the gas-phase dissociation B(PH3) → B + PH3 | B2GP-PLYP-D3(BJ)//ωB97X-D3(BJ) (remark: not checked against measurements; a ground state's spin is unsure) | energy required to break the bond at T = 0 K 0.40 eV
the gas-phase dissociation NbO(NH2)2 → NbO(NH2) + NH2 | CCSD(T)//ωB97X-D3(BJ) (remark: not checked against measurements; some of this molecule's thresholds have a large triples correction) | energy required to break the bond at T = 0 K 4.61 eV
gas-phase dissociation TiCp → Ti + Cp | ωB97M-V//ωB97X-D3(BJ) (remark: not checked against measurements; a ground state's spin is unsure) | energy required to break the bond at T = 0 K 3.38 eV
gas-phase dissociation SbPhCl2 → SbPhCl + Cl | PBE0-D3(BJ)//ωB97X-D3(BJ) (remark: not checked against measurements) | energy required to break the bond at T = 0 K 3.36 eV
vapor-phase elimination of atomic N from CH2FCN to give CH2FC, parent molecule: fluoroacetonitrile | PBE0-D3(BJ)//ωB97X-D3(BJ) (remark: not checked against measurements) | energy required to break the bond at T = 0 K 8.88 eV
dissociation of gaseous Ge(SH)2 into Ge(SH) and SH | B2GP-PLYP-D3(BJ)//ωB97X-D3(BJ) (remark: not checked against measurements) | energy required to break the bond at T = 0 K 3.27 eV
dissociation of gaseous AlH(NH3) into AlH and NH3 | r2SCAN-D4//ωB97X-D3(BJ) (remark: not checked against measurements) | energy required to break the bond at T = 0 K 0.60 eV
the gas-phase dissociation Zn(CH2Ph)Cl → ZnCl + CH2Ph | B2GP-PLYP-D3(BJ)//ωB97X-D3(BJ) (remark: not checked against measurements; spin-contaminated) | energy required to break the bond at T = 0 K 2.75 eV
gas-phase dissociation Hf(MeCp)(NMe2)3 → Hf(MeCp)(NMe2)2 + NMe2 | PBE0-D3(BJ)//ωB97X-D3(BJ) (remark: not checked against measurements) | energy required to break the bond at T = 0 K 3.73 eV
gas-phase dissociation SiBr(OMe)2 → SiBr(OMe) + OCH3 | PBE0-D3(BJ)//ωB97X-D3(BJ) (remark: not checked against measurements) | energy required to break the bond at T = 0 K 2.83 eV
gas-phase dissociation SnMe(NMe2)3 → SnMe(NMe2)2 + NMe2 | B2GP-PLYP-D3(BJ)//ωB97X-D3(BJ) (remark: not checked against measurements) | energy required to break the bond at T = 0 K 2.55 eV
gas-phase dissociation AuMe(NH3) → AuMe + NH3 | CCSD(T)//ωB97X-D3(BJ) (remark: not checked against measurements) | energy required to break the bond at T = 0 K 1.23 eV
gas-phase dissociation pyrazole → C3H3N2 (SMILES C1=C[N]N=C1) + H | CCSD(T)//ωB97X-D3(BJ) (remark: not checked against measurements) | energy required to break the bond at T = 0 K 4.62 eV
vapor-phase elimination of atomic F from AlOF2 to give AlOF | CCSD(T)//ωB97X-D3(BJ) (remark: not checked against measurements) | energy required to break the bond at T = 0 K 4.94 eV
gas-phase dissociation CH2=C=O → CH2C + O, parent molecule: ketene | CCSD(T)//ωB97X-D3(BJ) (remark: not checked against measurements) | energy required to break the bond at T = 0 K 7.19 eV
gas-phase dissociation Rh(hfac)(C2H4)2 → Rh(hfac)(C2H4) + C2H4, hfac: hexafluoroacetylacetonato | ωB97M-V//ωB97X-D3(BJ) (remark: not checked against measurements) | energy required to break the bond at T = 0 K 1.68 eV
gas-phase dissociation SeMe(NHMe) → Se(NHMe) + CH3 | r2SCAN-D4//ωB97X-D3(BJ) (remark: not checked against measurements) | energy required to break the bond at T = 0 K 2.03 eV
gas-phase dissociation SiF2(OSiMe3) → SiF2 + OSiMe3 | B2GP-PLYP-D3(BJ)//ωB97X-D3(BJ) (remark: not checked against measurements) | energy required to break the bond at T = 0 K 3.83 eV
the gas-phase dissociation NH2I → NHI + H | B2GP-PLYP-D3(BJ)//ωB97X-D3(BJ) (remark: not checked against measurements) | energy required to break the bond at T = 0 K 3.98 eV
vapor-phase elimination of atomic Cl from HfClBr2 to give HfBr2 | r2SCAN-D4//ωB97X-D3(BJ) (remark: not checked against measurements) | energy required to break the bond at T = 0 K 5.40 eV
gas-phase dissociation ZrEtCl → ZrEt + Cl | r2SCAN-D4//ωB97X-D3(BJ) (remark: not checked against measurements; a ground state's spin is unsure) | energy required to break the bond at T = 0 K 5.48 eV
gas-phase dissociation Sn(OMe)2 → Sn(OMe) + OCH3 | r2SCAN-D4//ωB97X-D3(BJ) (remark: not checked against measurements) | energy required to break the bond at T = 0 K 3.36 eV
gas-phase dissociation Sn(vinyl) → Sn + C2H3 | PBE0-D3(BJ)//ωB97X-D3(BJ) (remark: not checked against measurements; an atom's spin-orbit lowering may be too small) | energy required to break the bond at T = 0 K 2.61 eV
Nb–S bond in gas-phase NbS | PBE0-D3(BJ)//ωB97X-D3(BJ) (remark: not checked against measurements) | energy required to break the bond at T = 0 K 5.27 eV
the gas-phase dissociation NbEtCl4 → NbEtCl3 + Cl | B2GP-PLYP-D3(BJ)//ωB97X-D3(BJ) (remark: not checked against measurements) | energy required to break the bond at T = 0 K 3.29 eV
the gas-phase dissociation B(OH2) → B + H2O | r2SCAN-D4//ωB97X-D3(BJ) (remark: not checked against measurements; the neutral has a lower form) | energy required to break the bond at T = 0 K 0.37 eV
gas-phase dissociation AsHMe2 → AsHMe + CH3 | B2GP-PLYP-D3(BJ)//ωB97X-D3(BJ) (remark: not checked against measurements) | energy required to break the bond at T = 0 K 2.63 eV
the gas-phase dissociation N2H2 → N2H + H, parent molecule: diazene | PBE0-D3(BJ)//ωB97X-D3(BJ) (remark: not checked against measurements) | energy required to break the bond at T = 0 K 2.50 eV
the gas-phase dissociation Si(SiH3)3 → Si(SiH3)2 + SiH3 | PBE0-D3(BJ)//ωB97X-D3(BJ) (remark: not checked against measurements) | energy required to break the bond at T = 0 K 2.81 eV
vapor-phase elimination of atomic Br from NiBr2 to give NiBr | r2SCAN-D4//ωB97X-D3(BJ) (remark: not checked against measurements) | energy required to break the bond at T = 0 K 3.71 eV
gas-phase dissociation MoCl5(NHtBu) → MoCl4(NHtBu) + Cl | ωB97M-V//ωB97X-D3(BJ) (remark: not checked against measurements; the neutral has a lower form) | energy required to break the bond at T = 0 K 0.96 eV
the gas-phase dissociation Si(CH2Ph)Cl3 → Si(CH2Ph)Cl2 + Cl | PBE0-D3(BJ)//ωB97X-D3(BJ) (remark: not checked against measurements) | energy required to break the bond at T = 0 K 4.66 eV